First-principles data

1. CH3CH2I* → C2H5* + I* on Mo(110) already carrying 1.8 × 10¹⁴ CH2CHCHCH2/cm², supercell area of 1.12 nm²: harmonic transition-state theory on rev-vdW-DF2 (remark: this method missed its lab check on clean surfaces' barriers; the layer has a lower arrangement that the search missed; any barrier to entering the layer is left out; the saddle is mainly another motion than the bond's breaking; further bonds break past the saddle) log10 of the reactive sticking probability at 300 °C, assuming no blocking by the layer 0.0
2. the reaction CH3OH* → CH3O* + H* on Rh(111) precovered with 1.3 hfac per nm², 1.57 nm² cell, hfac: hexafluoroacetylacetonate: harmonic transition-state theory on RPBE//rev-vdW-DF2 (remark: the barrier may be too high, as the path starts above the reactants' lowest state; any barrier to entering the layer is left out) log10 of the reactive sticking probability at 300 °C, assuming no blocking by the layer -10.7
3. acac loss from adsorbed Ru(acac)2(CO)2, giving Ru(acac)(CO)2* and acac*, over Ru(10-15) at a precoverage of 10.6 B atoms per nm², 1.69 nm² cell, acac: acetylacetonate: harmonic transition-state theory on optB88-vdW//rev-vdW-DF2 (remark: the same calculation in rev-vdW-DF2 missed its lab check on clean surfaces' barriers; the barrier may be too high, as the path starts above the reactants' lowest state; the surface itself rearranges; the search may have missed a lower arrangement of the layer; DFT didn't follow the whole path; may be too fast, as any rise to the separated fragments isn't counted) log₁₀ of the surface reaction probability per collision from the gas phase at 300 °C 0.0
4. N2H4* decomposition to 2 NH2* on the (111) surface of iridium already carrying 1.9 cyclopentadienyl (Cp) groups per square nanometer, supercell area of 1.61 nm²: harmonic transition-state theory on RPBE//rev-vdW-DF2 (remark: the layer has a lower arrangement that the search missed; any barrier to entering the layer is left out) log10 of the reactive sticking probability at 300 °C, assuming no blocking by the layer -5.4
5. SiH2I2* dissociation to SiH2I* + I* on the (10-12) face of Si-terminated NbSi2 carrying 7.8 CH3O per nm², supercell area of 1.53 nm²: harmonic transition-state theory on rev-vdW-DF2 (remark: this method missed its lab check on clean surfaces' barriers; the saddle has no imaginary mode on a rigid slab; the surface itself rearranges; the layer rearranges into a higher form than its reference, and a lower one may exist; any barrier to entering the layer is left out) log10 of the reactive sticking probability at 300 °C, assuming no blocking by the layer -27.7
6. the reaction Cu(hfac)(cod)* → Cu(cyclo[CH2CH2CHCHCH2CHCHCH])(hfac)* + H* on Al-terminated θ-CuAl2(001) precovered with 21.9 Cu per nm², 1.83 nm² cell, cod: 1,5-cyclooctadiene, hfac: hexafluoroacetylacetonate: harmonic transition-state theory on RPBE//rev-vdW-DF2 (remark: the barrier may be far too high, as the path may not begin at the reactant's lowest pose; counts from the reactant's rearranged layer; the top may be too high, as its layer is in a higher form than the reactant's; the layer is metastable; may be too fast, as any rise to the separated fragments isn't counted) log₁₀ of the surface reaction probability per collision from the gas phase at 300 °C -14.8
7. surface reaction CoCl2(ads) → CoCl(ads) + Cl(ads) on Co/Si-terminated CoSi(100) initially covered with 5.1 I adatoms per nm², supercell area of 1.17 nm²: harmonic transition-state theory on r²SCAN+rVV10//rev-vdW-DF2 (remark: the same calculation in rev-vdW-DF2 missed its lab check on clean surfaces' barriers; the layer rearranges into a higher form than its reference, and a lower one may exist; the search may have missed a lower arrangement of the layer; the slab's lower magnetic state isn't used) log10 of the reactive sticking probability at 300 °C, assuming no blocking by the layer -0.1
8. the reaction AlH3(N(CH3)3)* → AlH3* + N(CH3)3* on Al-terminated RuAl(100) precovered with 13.0 F per nm², 1.07 nm² cell: harmonic transition-state theory on RPBE//rev-vdW-DF2 (remark: the surface itself rearranges; the layer rearranges into a higher form than its reference, and a lower one may exist; only an estimate, as no saddle converged; may be too fast, as any rise to the separated fragments isn't counted) log10 of the reactive sticking probability at 300 °C, assuming no blocking by the layer -11.0
9. reaction Co(iPr-amd)2* → Co(iPr-amd)* + iPr-amd* on Si-terminated CoSi2(111) precovered with 6.1 H per nm², 1.49 nm² cell, iPr-amd: N,N'-diisopropylacetamidinate: harmonic transition-state theory on RPBE//rev-vdW-DF2 (remark: the barrier may be far too high, as the path may not begin at the reactant's lowest pose; a lower path may have been missed; any barrier to entering the layer is left out; may be too fast, as any rise to the separated fragments isn't counted; may be bound too weakly, as this method favours another spin) log10 of the reactive sticking probability at 300 °C, assuming no blocking by the layer -33.9
10. the reaction SiH3CH3* → SiH2CH3* + H* on Ru/Si-terminated CsCl-type RuSi(110) precovered with 13.4 O per nm², 0.97 nm² cell: harmonic transition-state theory on rev-vdW-DF2 (remark: this method missed its lab check on clean surfaces' barriers; the layer has a lower arrangement that the search missed; the surface itself rearranges; counts from the reactant's rearranged layer; the top may be too high, as its layer is in a higher form than the reactant's; may include a further rebuilding of the surface; the barrier may be too low, as DFT didn't follow the whole path) log10 of the reactive sticking probability at 300 °C, assuming no blocking by the layer -14.1
11. Si3H8* → SiH3SiH2* + SiH3* on Br-precovered, Si-terminated TaSi2(10-12) (7.9 Br/nm²), supercell area of 1.53 nm²: harmonic transition-state theory on rev-vdW-DF2 (remark: this method missed its lab check on clean surfaces' barriers; the layer has a lower arrangement that the search missed; the surface itself rearranges; the layer rearranges into a higher form than its reference, and a lower one may exist; may include a further rebuilding of the surface; only an estimate, as no saddle converged) log10 of the reactive sticking probability at 300 °C, assuming no blocking by the layer -26.0
12. reaction Ti(CH3)2Cp2* → Ti(CH3)Cp2* + CH3* on Si-terminated C54-TiSi2(111) precovered with 8.8 Cl per nm², supercell area of 1.82 nm²: harmonic transition-state theory on r²SCAN+rVV10//rev-vdW-DF2 (remark: the same calculation in rev-vdW-DF2 missed its lab check on clean surfaces' barriers; the barrier may be far too high, as the path may not begin at the reactant's lowest pose; the surface itself rearranges; counts from the reactant's rearranged layer; the top may be too high, as its layer is in a higher form than the reactant's; may include a further rebuilding of the surface; any barrier to entering the layer is left out; no saddle, and the path may rise further; may be too fast, as any rise to the separated fragments isn't counted) log10 of the reactive sticking probability at 300 °C, assuming no blocking by the layer -6.1
13. reaction AlCpCl2* → AlCpCl* + Cl* on Al-terminated NiAl(100): harmonic transition-state theory on rev-vdW-DF2 (remark: this method missed its lab check on barriers) log₁₀ of the surface reaction probability per collision from the gas phase at 300 °C 0.0
14. the reaction Sc(MeCp)3* → Sc(MeCp)2* + (MeCp)* on Al/Sc-terminated Al3Sc(111) precovered with 3.4 C2H5 per nm², 2.03 nm² cell: harmonic transition-state theory on optB88-vdW//rev-vdW-DF2 (remark: the same calculation in rev-vdW-DF2 missed its lab check on clean surfaces' barriers; the barrier may be too high, as the path starts above the reactants' lowest state; only an estimate, as no saddle converged; may be too fast, as any rise to the separated fragments isn't counted) log10 of the reactive sticking probability at 300 °C, assuming no blocking by the layer -9.9
15. I loss from SiH2I2* to give SiH2I* and I* on the Si-terminated (110) facet of Mo3Si already carrying 7.4 Br adatoms per nm², supercell area of 1.35 nm²: harmonic transition-state theory on optB88-vdW//rev-vdW-DF2 (remark: the same calculation in rev-vdW-DF2 missed its lab check on clean surfaces' barriers; the layer rearranges into a higher form than its reference, and a lower one may exist; any barrier to entering the layer is left out) log10 of the reactive sticking probability at 300 °C, assuming no blocking by the layer -16.0
16. the reaction NiCp(NO)* → Ni(cyclo[CCHCHCHCH])(NO)* + H* on Ni-terminated δ-Ni2Si(100) (axes b < a < c) precovered with 2.9 N(CH3)2 per nm², 1.05 nm² cell: harmonic transition-state theory on RPBE//rev-vdW-DF2 (remark: the surface itself rearranges; may be too fast, as any rise to the separated fragments isn't counted) log10 of the reactive sticking probability at 300 °C, assuming no blocking by the layer -10.0